Crystal  Symmetry  Theory  Result
YPdTeO₆  #163  r²SCAN  absolute local spin moment on Pd including SOC 0.57 Bohr magnetons
K₂TlPuCl₆  #14  r2SCAN+U  absolute local spin moment on Pu including SOC 4.55 Bohr magnetons; total ms (with SOC) 4.85 μB per formula unit
Tl₃NpS₃  #11  r2SCAN+rVV10  absolute local spin moment on Np including SOC 3.34 Bohr magnetons
Cs2RbPtO2  Pnnm  r2SCAN+rVV10  absolute local spin moment on Pt including SOC 0.32 Bohr magnetons; absolute local spin moment on O including SOC 0.17 Bohr magnetons
TlSrPuCl₆  #163  r2SCAN+rVV10  absolute local spin moment on Pu including SOC 4.55 Bohr magnetons; total ms (with SOC) 4.86 μB per formula unit
K₂CuPu₃O₁₂  #2  r2SCAN+U  absolute local spin moment on Cu including SOC 0.55 Bohr magnetons; total ms (with SOC) 4.77 μB per formula unit
Gd₇CoI₁₂  #1  r2SCAN+rVV10  absolute local spin moment on Co including SOC 0.96 Bohr magnetons; total ms (with SOC) 20.97 μB per formula unit
ordered K₁.₅Li₀.₅NpSe₃  #12  r2SCAN+rVV10  absolute local spin moment on Np including SOC 2.88 Bohr magnetons
Na₂Tl₃PuO₆  #12  r²SCAN  absolute local spin moment on Pu including SOC 1.08 Bohr magnetons
BaRhPuS₃  #63  r²SCAN  absolute local spin moment on Rh including SOC 0.47 Bohr magnetons; absolute local spin moment on Pu including SOC 4.11 Bohr magnetons
NiPt₃  #12  r²SCAN  absolute local spin moment on Ni including SOC 1.11 Bohr magnetons; absolute local spin moment on Pt including SOC 0.23 Bohr magnetons; total ms (with SOC) 1.70 μB per formula unit
Y₃CoAl₃Sn₂  #189  r²SCAN  absolute local spin moment on Co including SOC 0.32 Bohr magnetons
Li₇CmO₆  #1  r²SCAN  abs(ms) on Cm (SOC) 4.74 Bohr magnetons; total ms (with SOC) 4.89 μB per formula unit
Li₂CePuF₈  #82  r2SCAN+U  absolute local spin moment on Ce including SOC 0.94 Bohr magnetons; absolute local spin moment on Pu including SOC 4.29 Bohr magnetons; total ms (with SOC) 5.84 μB per formula unit
Fr₂LiPuI₆  #225  r2SCAN+U  absolute local spin moment on Pu including SOC 4.75 Bohr magnetons; total ms (with SOC) 4.86 μB per formula unit
WOF₃  #19  r2SCAN+U  absolute local spin moment on W including SOC 0.41 Bohr magnetons